First-principles data

We ran rev-vdW-DF2 on the reaction SiH4* → SiH3* + H* on Si-terminated Mo3Si(110) precovered with 8.9 Cl per nm² (1.35 nm² cell) (remark: the layer rearranges into a higher form than its reference, and a lower one may exist) and found that its Si-H distance in the transition state (breaking bond) is 2.28 Å, its magnitude of the transition state's imaginary frequency (rigid slab) is 512 cm-1, its net Bader charge on the adsorbate in the transition state is -0.45 e and its zero-point correction to the forward barrier is -0.04 eV.
We ran rev-vdW-DF2 on the decomposition of adsorbed SiHI3 to adsorbed SiI3 and adsorbed H on the silicon-terminated (10-11) face of hexagonal MoSi2 (remark: the saddle is mainly another motion than the bond's breaking; further bonds break past the saddle) and found that its Si-H distance in the transition state (breaking bond) is 1.59 Å, its magnitude of the transition state's imaginary frequency (rigid slab) is 153 cm-1, its net Bader charge on the adsorbate in the transition state is -0.13 e and its zero-point correction to the forward barrier is -0.07 eV.